DFT results

| Formula | Space group | Theory | Result |
|---|---|---|---|
| Ti3Zn2Ga2 | Cmmm | DFT-r2SCAN | occupation n_4p per Ga atom 2.6; centre of gravity of the occupied Ga 4p states with respect to the Fermi energy -3.22 eV |
| Ba2SrSnO | Imma | r2SCAN+rVV10 | occupation n_2p per O atom 5.3; centre of gravity of the occupied O 2p states with respect to the Fermi energy -4.07 eV |
| LaPd6Au6 | Immm | DFT-r2SCAN | occupation n_5d per La atom 1.9; centre of gravity of the occupied La 5d states with respect to the Fermi energy -3.37 eV; occupation n_4f per La atom 0.2; centre of gravity of the occupied La 4f states with respect to the Fermi energy -2.61 eV; occupation n_4d per Pd atom 9.4; centre of gravity of the occupied Pd 4d states with respect to the Fermi energy -2.47 eV |
| Co2GeP | P21/c | DFT-r2SCAN | occupation n_3p per P atom 3.5; centre of gravity of the occupied P 3p states with respect to the Fermi energy -5.35 eV |